Simulation summary

With PBEsol on r²SCAN geometries, we obtain for one impact of a neutral 25 eV Cl atom on rearranged form of amorphous SiO2 with F (incident along the normal, on a line that passes 0.56 Å from F 1.4 Å below the top and 0.92 Å from Si 2.3 Å below the top, slab at 0 K, at the moment of the greatest force on the projectile) (remark: not checked against measurements; one trajectory, not a mean; a learned potential made the glass) a potential energy relative to the slab at rest and the projectile at infinity of 7.92 eV.
With RPBE on r²SCAN geometries, we obtain for one impact of a neutral 50 eV Ar atom on Si(100)-(2×1):Cl with one Cl per dimer Si atom (incident at 75° from the normal, on a line that passes 0.97 Å from Cl 1.9 Å above the top and 0.70 Å from Cl 1.9 Å above the top, slab at 0 K, at the moment of the greatest force on the projectile) (remark: not checked against measurements; one trajectory, not a mean) a potential energy relative to the slab at rest and the projectile at infinity of 6.52 eV.
Calculations on one impact of a neutral 50 eV Ar atom on bare monoclinic HfO2(-111) (incident along the normal, aimed at a point 0.1 Å from the highest atom, which is O, on a line that passes 0.10 Å from O at the top and 1.82 Å from Hf 0.9 Å below the top, slab at 0 K, at the moment of the greatest force on the projectile) with r²SCAN (remark: not checked against measurements; one trajectory, not a mean) yield a potential energy relative to the slab at rest and the projectile at infinity of 23.24 eV.
Calculations on one impact of a neutral 25 eV Ar atom on Cl:Si₀.₅Ge₀.₅(100)-2×1 with one terminal Cl on each of the two atoms of every dimer (incident along the normal, aimed at a point 0.1 Å from the highest atom, which is Cl, on a line that passes 0.10 Å from Cl 2.0 Å above the top and 0.75 Å from Ge at the top, slab at 0 K, at the moment of the greatest force on the projectile) with RPBE on r²SCAN geometries (remark: not checked against measurements; one trajectory, not a mean) yield a potential energy relative to the slab at rest and the projectile at infinity of 14.20 eV.
Calculations on one impact of a neutral 15 eV Ar atom on NH₂/NH-terminated amorphous Si₃N₄ after structural rearrangement (incident along the normal, aimed at a point 0.1 Å from the highest Si atom, on a line that passes 0.60 Å from H 0.7 Å above the top and 0.66 Å from N at the top, slab at 0 K, at the moment of the greatest force on the projectile) with PBEsol on r²SCAN geometries (remark: not checked against measurements; one trajectory, not a mean; a learned potential made the glass) yield a potential energy relative to the slab at rest and the projectile at infinity of 4.72 eV.
With r²SCAN, we obtain for one impact of a neutral 25 eV He atom on pristine tungsten (100) surface (incident along the normal, on a line that passes 1.27 Å from W at the top and 1.01 Å from W 1.5 Å below the top, slab at 0 K, at the moment of the greatest force on the projectile) (remark: not checked against measurements; one trajectory, not a mean) a potential energy relative to the slab at rest and the projectile at infinity of 23.83 eV.
With PBEsol on r²SCAN geometries, we obtain for one impact of a neutral 14 eV Ar atom on graphite(0001) (incident at 60° from the normal, on a line that passes 1.80 Å from C at the top and 0.95 Å from C at the top, slab at 0 K, at the moment of the greatest force on the projectile) (remark: not checked against measurements; one trajectory, not a mean) a potential energy relative to the slab at rest and the projectile at infinity of 2.71 eV.
With RPBE on r²SCAN geometries, we obtain for one impact of a neutral 4 eV Xe atom on pristine platinum (111) surface (polar angle of incidence 45°, impact parameters of 0.97 Å and 1.34 Å with respect to two first-layer Pt atoms, surface temperature 0 K, evaluated when the force on the projectile peaks) (remark: not checked against measurements; one trajectory, not a mean) a potential energy relative to the slab at rest and the projectile at infinity of 2.37 eV.
Calculations on one impact of a neutral 25 eV Cl atom on pristine copper (111) surface (incident along the normal, on a line that passes 0.71 Å from Cu at the top and 1.90 Å from Cu at the top, slab at 0 K, at the moment of the greatest force on the projectile) with RPBE on r²SCAN geometries (remark: not checked against measurements; one trajectory, not a mean) yield a potential energy relative to the slab at rest and the projectile at infinity of 11.95 eV.
With RPBE on r²SCAN geometries, we obtain for one impact of a neutral 25 eV Ar atom on pristine molybdenum (110) surface (incident along the normal, on a line that passes 1.56 Å from Mo at the top and 1.68 Å from Mo at the top, slab at 0 K, at the moment of the greatest force on the projectile) (remark: not checked against measurements; one trajectory, not a mean) a potential energy relative to the slab at rest and the projectile at infinity of 14.94 eV.
Calculations on one impact of a neutral 25 eV Cl atom on bare Ru(0001) (incident along the normal, aimed at a point 0.1 Å from the highest Ru atom, on a line that passes 0.10 Å from Ru at the top and 1.48 Å from Ru 2.0 Å below the top, slab at 0 K, at the moment of the greatest force on the projectile) with r²SCAN (remark: not checked against measurements; one trajectory, not a mean) yield a potential energy relative to the slab at rest and the projectile at infinity of 18.45 eV.